{"compound": "the reaction Mo(PhMe)2* → Mo(PhMe)* + PhMe* on Mo(110) precovered with 9.1 H per nm²", "system": "1.75 nm² cell", "method": "harmonic transition-state theory on optB88-vdW//rev-vdW-DF2", "remark": "the same calculation in rev-vdW-DF2 missed its lab check on clean surfaces' barriers; the path may rise further; any barrier to entering the layer is left out; only an estimate, as no saddle converged; may be too fast, as any rise to the separated fragments isn't counted", "log10 of the reaction probability per collision from the gas (300 °C, if the layer doesn't block it)": 0.0}
{"compound": "HCOOH* → HCOO* + H* step on the (10-15) facet of Ru precovered with 0.6 p-cymene per nm²", "system": "1.69 nm² cell, cymene: p-cymene", "method": "harmonic transition-state theory on optB88-vdW//rev-vdW-DF2", "remark": "the same calculation in rev-vdW-DF2 missed its lab check on clean surfaces' barriers; the search may have missed a lower arrangement of the layer; any barrier to entering the layer is left out", "log10 of the reaction probability per collision from the gas (300 °C, if the layer doesn't block it)": 0.0}